According to PBEsol, Be4HgTe5 [I-4m2] has a lowest optical phonon at the zone centre (negative if imaginary) of 28.16 cm⁻¹, an onset of strong absorption (10 per μm) of 2.065 eV, a reflectance at 589 nm of 33.03 %, a refractive index at 589 nm of 3.619, an extinction coefficient at 589 nm of 0.530 and a refractive index at 193 nm of 1.244.

According to PBEsol, Zr3PtPdNiAl3 [No. 189] has a density of states within about 0.4 eV of the Fermi level of 0.487 states/eV per atom and an energy relative to the P-6 order of -1.811 meV/atom.

At the r²SCAN level, CoRhCl6 [R-3] (at 12 GPa) shows a volume of 16.5 Å³ per atom.

At the LDA level, He [No. 194] shows a calculated smallest direct gap of 17.75 eV.

At the PET-OMat-S (machine-learned potential) level, Co2Pt5Ni3 [C2/m] shows a formation energy of -0.10 eV per atom.

At the r²SCAN level, Hg3Zn5S6Te2 [No. 156] (-1% uniaxial strain parallel to [0001]) shows a calculated band gap of 0.20 eV.

According to LAK, Ag2Te2Se [C2/m] (-3% biaxial strain in the (001) plane) has a density of states within about 0.2 eV of the Fermi level of 0.466 states/eV per atom.

According to PBEsol, MoNi5Al4 [No. 123] has a density of states within about 0.2 eV of the Fermi level of 0.598 states/eV per atom.

According to vdW-DF-cx, Ge7Si4C3 [No. 160] ((0001) in-plane biaxial strain of +0.8%) has a calculated band gap of 0.00 eV.

At the PET-OMat-S (machine-learned potential) level, Ta8Re [No. 139] shows a formation energy of -0.11 eV per atom.

At the PBEsol level, Sn3HfS3Se5 [No. 156] ((0001) in-plane biaxial strain of +2%) shows an onset of strong absorption (10 per μm) of 1.643 eV, a reflectance at 589 nm of 36.88 %, a refractive index at 589 nm of 3.803, an extinction coefficient at 589 nm of 1.015, a refractive index at 193 nm of 1.466 and an extinction coefficient at 193 nm of 2.463.

At the PBEsol level, Fr3KBrCl3 [Amm2] shows a formation energy of -1.88 eV per atom.